Simulation summary

According to r²SCAN+U, the (110) surface plane of cesium hexafluorocobaltate(IV) (Cs2CoF6) (space group Fm-3m) (terminated by 2 F over Cs2CoF2) has a position of filled surface states above the valence band edge of 0.32 eV and an isotropic part of the surface stress tensor (positive for tension) of 0.1 N/m.